| compound | symmetry | case | functional | remark | result |
|---|---|---|---|---|---|
| HfO2 | Pca21 | Sr on Hf's site next to Y on Hf's site, charge 0, spin 1/2, about C1 symmetry | HSE | a lower, rearranged state exists; the electron may be partly the host's own | total spin population on the Hf atoms -0.04 electrons; total spin population on the O atoms 1.03 electrons; total spin population on the Sr atoms 0.00 electrons; total spin population on the Y atoms 0.00 electrons |
| hafnon (hafnium silicate) | - | vacancy–Ti complex (Va_Si–Ti_Hf), -1 charge state, S = 1/2, near-C2v symmetry | PBEsol on HSE06 geometries | - | total spin population on the Hf atoms -0.01 electrons; total spin population on the O atoms 1.01 electrons; total spin population on the Si atoms 0.00 electrons; total spin population on the Ti atoms 0.00 electrons |